Simulation summary

Calculations on rhombohedral In<sub>7</sub>NP<sub>3</sub>As<sub>3</sub> (R3m, No. 160) with PET-OMat-S+D3(BJ) (machine-learned potential) (remark: without LO-TO splitting) yield a highest-frequency Γ mode without LO–TO splitting of 491 1/cm.
With SOGGA11, we obtain for tetragonal SrMg<sub>2</sub>P<sub>2</sub> (strontium magnesium phosphide) (I4/mmm, No. 139) a volume of 24 A^3/atom.
Calculations on cubic intermetallic LaYGaIn (F-43m, No. 216) with PET-OMAD-S (machine-learned potential) yield a ΔH<sub>f</sub> of -0.5 eV per atom.
With PBEsol, we obtain for orthorhombic Ga<sub>3</sub>AlP<sub>3</sub>As (Amm2, No. 38) a lowest zone-center optical phonon frequency (negative if imaginary) of 71.09 1/cm, a lattice thermal conductivity at 300 K, averaged over x, y and z of 40.36 W/m·K and a lattice thermal conductivity (κ<sub>xx</sub> + κ<sub>yy</sub> + κ<sub>zz</sub>)/3 at 300 K with one isotope per element of 41.58 W/m·K.
With r2SCAN, we obtain for tetragonal Cd<sub>4</sub>HgSeTe<sub>4</sub> (I-4, No. 82) ([110] axis strained uniaxially by -1.2%) an E(ε) − E(0) of 0.487 meV atom⁻¹ and a stress along the uniaxial loading direction (positive for tension) of -0.379 GPa.
With SCAN, we obtain for zinc-blende indium monoantimonide (F-43m, No. 216) ([110] axis strained uniaxially by +2.4%) (remark: doubtful: the gap is so narrow that the bands may be crossed or inverted) a calculated min. direct gap of 0.034 eV. When unstrained InSb (sphalerite, F-43m) is measured, the band gap is 0.17 eV (300 K, direct).
Calculations on trigonal Ba<sub>3</sub>FeBi<sub>2</sub>O<sub>9</sub> (barium iron bismuth oxide) (P-3m1, No. 164) (+6.75% [11-20]/[1-100] shear strain) with PET-OMat-S (machine-learned potential) yield a lowest zone-center optical phonon frequency (negative if imaginary) of 34.16 1/cm.
Calculations on rock-salt GaN (Fm-3m) with LDA (remark: doubtful: it includes the strain energy of another functional's geometry) yield a ΔE relative to the WZ phase of 437.5 meV atom⁻¹.
Calculations on rhombohedral InGeSbSe<sub>4</sub> (R3m, No. 160) (+4.5% [11-20]/[0001] shear strain) with r²SCAN+rVV10 yield a mean NN distance of 2.692 angstrom, a d<sub>min</sub>(In–first shell) of 2.670 angstrom and a maximum first-shell In–neighbour separation r<sub>max</sub> of 2.941 angstrom.
Calculations on Cs2HOCl (P21/m) (on the lattice of Rb2HOCl) with PBEsol yield a lowest zone-center optical phonon frequency (negative if imaginary) of 13.21 1/cm, a ⟨ε<sub>∞</sub>⟩ of 2.991 and a directionally averaged long-wavelength refractive index of 1.729.
With r2SCAN, we obtain for tetragonal intermetallic RbMgBi (P4/nmm, No. 129) (-1.5% isotropic strain within the (110) plane) an E(ε) − E(0) of 2.415 meV atom⁻¹ and a mean in-plane stress σ<sub>∥</sub> (positive = tensile) of -0.745 GPa.
Calculations on SrSbNO2 (Ima2) with HSE06 yield a volume of 13 A^3/atom.
With vdW-DF-cx, we obtain for monoclinic WNbS<sub>2</sub>Se<sub>2</sub> (Cm, No. 8) an average DOS within approximately ±0.4 eV of the Fermi level of 0.401 states/eV per atom.
With r2SCAN, we obtain for orthorhombic intermetallic Pt<sub>2</sub>Pd<sub>2</sub>Mg (Immm, No. 71) a crystallographic density D<sub>x</sub> of 13.69 g cm⁻³, a mean NN distance of 2.744 angstrom, a lattice constant a of 2.798 angstrom, a cell length b of 3.926 angstrom, a unit-cell parameter c of 13.85 angstrom and an average of the 12 shortest interatomic distances from the Mg site of 2.777 angstrom.
With r2SCAN, we obtain for Ta2MoN3 (R32) (remark: without LO-TO splitting) a highest-frequency Γ mode without LO–TO splitting of 580 1/cm.
With PBEsol, we obtain for tetragonal intermetallic MoAgZn<sub>2</sub> (P4/mmm, No. 123) an average DOS within approximately ±0.2 eV of the Fermi level of 0.311 states/eV per atom, an avg. Fermi velocity v<sub>F</sub> of 7.544 10⁵ m/s, an intraband plasma frequency ω<sub>p</sub> (isotropic average) of 6.008 eV, a Drude plasma frequency for light polarized in the basal plane of 6.333 eV, a c-axis Drude plasma frequency of 5.300 eV and a (ρλ)_avg over directions of 11.37 10⁻¹⁶ Ω m².
Calculations on trigonal HfSnS<sub>4</sub> (hafnium tin sulfide) (P3m1, No. 156) ([1-100] axis strained uniaxially by +4.5%) with r²SCAN+D3(BJ) yield a calculated E<sub>gap</sub> of 1.3 eV.
Calculations on triclinic NaLiCdSiS<sub>2</sub>Se<sub>2</sub> (P1, No. 1) with PBEsol (remark: doubtful) yield a harmonic average of the effective mass of holes over crystal directions of 1.174 m₀.
With HSE06, we obtain for orthorhombic InGa<sub>3</sub>P<sub>3</sub>As (Amm2, No. 38) ([001] axis strained uniaxially by -1%) a calculated min. direct gap of 1.763 eV, an E(ε) − E(0) of 0.607 meV atom⁻¹ and a stress along the uniaxial loading direction (positive for tension) of -0.863 GPa.
Calculations on trigonal In<sub>2</sub>GaTe<sub>2</sub>Se (P-3m1, No. 164) (+3% isotropic strain within the (11-20) plane) with HSEsol (remark: doubtful) yield an average DOS within approximately ±0.2 eV of the Fermi level of 0.405 states/eV per atom.
Calculations on rhombohedral B<sub>3</sub>Al<sub>2</sub>P<sub>2</sub>Sb<sub>3</sub> (R3m, No. 160) with PET-MAD-S 1.6 (machine-learned potential) (remark: without LO-TO splitting) yield a highest-frequency Γ mode without LO–TO splitting of 664 1/cm.
With HSE06, we obtain for BaTe (Pm-3m) (at 3 GPa) a calculated min. direct gap of 1.663 eV.
Calculations on monoclinic CsInCl<sub>2</sub> (cesium indium chloride) (C2/c, No. 15) with PBEsol (remark: without LO-TO splitting) yield a highest-frequency Γ mode without LO–TO splitting of 150 1/cm.
With HISS, we obtain for Y2AsN (P4/mmm) (remark: without LO-TO splitting) a highest-frequency Γ mode without LO–TO splitting of 295 1/cm.